Simulation summary

When TlLi<sub>2</sub>AsS<sub>4</sub> (I-42m) is calculated with r2SCAN, the energy at which optical absorption first reaches 10 per micrometre is 3.181 eV, the reflectance R at λ = 589 nm is 21.55 %, the index of refraction at 589 nm is 2.729, the imaginary refractive index (589 nm) is 0.096, the index of refraction at 193 nm is 2.307 and the imaginary refractive index (193 nm) is 1.927.
We ran PBEsol on Mg<sub>2</sub>GeSe<sub>4</sub> (Fd-3m) (+0.75% biaxial strain in the (001) plane) and found that its E<sub>strain</sub> is 0.546 meV per atom and its half-trace of the in-plane stress tensor (compression negative) is 0.524 GPa.
We ran HISS on MgZn3Se4 (P-43m) and found that its C44 is 36.97 GPa, its isotropic Poisson ratio (VRH) is 0.312, its polycrystalline longitudinal sound velocity is 4.576 km s⁻¹, its isotropic aggregate V<sub>S</sub> is 2.391 km s⁻¹ and its Θ<sub>D</sub> (elastic) is 277.9 K.
When BaKP (F-43m) (-2.4% biaxial strain in the (110) plane) is calculated with PBEsol, the average volume per atom is 34.9 A^3/atom.
When WO<sub>2</sub> (I4<sub>1</sub>/amd) is calculated with PBEsol, the calculated E<sub>gap</sub> is 0.00 eV.
When Ni<sub>4</sub>La<sub>2</sub>Sb<sub>2</sub>CN (C2/m) (+1.5% uniaxial strain along [010], other dimensions held) is calculated with HSE06, the density of electronic states g(E) within roughly 0.2 eV on either side of the Fermi level is 0.391 states/eV per atom, the E<sub>strain</sub> is 2.214 meV per atom and the uniaxial stress σ (positive in tension) is 2.841 GPa.
When BaSr2Mg3O6 (C2) is calculated with HSE12s, the calculated E<sub>gap</sub> is 4.87 eV.
When GaAlN<sub>2</sub> (P3m1) is calculated with r2SCAN, the calculated density is 4.744 g/cm³, the avg. NN distance r<sub>NN</sub> is 1.909 Å, the cell length a is 3.146 Å, the c lattice constant is 10.19 Å and the mean distance d<sub>avg</sub> of the 4 nearest atoms from the Al site is 1.903 Å.
We ran PBEsol on Sr<sub>4</sub>Sb<sub>2</sub>O (I4mm) (remark: without LO-TO splitting) and found that its highest Γ-point phonon frequency is 299 cm-1.
When InAl<sub>5</sub>Rb<sub>4</sub> (Imm2) (+1% biaxial strain in the (001) plane) is calculated with r2SCAN, the maximum first-shell bond length around indium is 2.904 Å and the (001) out-of-plane strain is -0.179 %.
We ran HSE06 on W<sub>5</sub>Al (C2/m) and found that its average volume per atom is 15.6 A^3/atom.
When Cs2InCl5 (P4/mmm) (-0.5% uniaxial strain along [100]) is calculated with r2SCAN (remark: doubtful), the m<sub>h</sub>* (harmonic average over directions) is 1.754 m_0.
When Mn<sub>2</sub>Sc (Fd-3m) is calculated with PBEsol, the average volume per atom is 13.4 A^3/atom.
We ran PBEsol on ZrNiO<sub>3</sub> (R-3) and found that its heat of formation is -2.23 eV/atom.
We ran SevenNet-0 (machine-learned potential) on InB5P3As3 (Cm) (+4.5% shear strain between [100] and [010]) and found that its E<sub>strain</sub> is 3.626 meV per atom and its shear stress is 1.760 GPa.
We ran r2SCAN+D3(BJ) on Cu<sub>4</sub>Ag<sub>3</sub> (I4/mmm) and found that its density of electronic states g(E) within roughly 0.2 eV on either side of the Fermi level is 0.291 states/eV per atom.
We ran PET-OMAD-S (machine-learned potential) on PtRh<sub>2</sub>Zr<sub>3</sub> (P4/mmm) and found that its heat of formation is -0.80 eV/atom.
We ran B3PW91 on brookite (TiO<sub>2</sub>) (-0.75% uniaxial strain along [100]) and found that its calculated direct band gap is 4.074 eV. Experimentally, unstrained TiO2 (brookite, Pbca) has a band gap of 3.0 eV.
When Sc3Sn3Si2 (P-62m) (+5.4% shear strain between [1-100] and [11-20]) is calculated with PBEsol, the density of electronic states g(E) within roughly 0.2 eV on either side of the Fermi level is 0.484 states/eV per atom, the E<sub>strain</sub> is 0.551 meV per atom and the shear stress is 0.723 GPa.
When CuF<sub>3</sub> (C2/m) (+3% shear strain between [010] and [001]) is calculated with HSE06+D3(BJ), the imaginary refractive index (589 nm) is 0.000.
We ran HSE06 on TiZrHf<sub>4</sub>N<sub>4</sub>O<sub>6</sub> (Cm) (at 2 GPa) and found that its calculated E<sub>gap</sub> is 3.44 eV.
When NbZr<sub>5</sub>C<sub>5</sub> (C2/m) is calculated with HSEsol, the calculated E<sub>gap</sub> is 0.00 eV.
We ran SevenNet-l3i5 (machine-learned potential) on Ni<sub>6</sub>PtFe<sub>5</sub> (Immm) and found that its lowest Γ-point phonon frequency excluding acoustic modes (imaginary reported as negative) is 67.34 cm-1.
We ran HSE06 on Ru7Co (Fm-3m) (+0.8% biaxial strain in the (001) plane) and found that its average volume per atom is 13.0 A^3/atom.